LDA predicts that MgFeO2 (P4/mmm, #123) has a near-Fermi-level density of states (DOS, window half-width ≈ 0.2 eV) of 0.483 states/eV per atom, an average band velocity magnitude at EF of 3.678 10⁵ m/s, a spin polarization ratio near the Fermi energy of -59.72 % and a largest atomic spin magnetic moment of 2.349 μB.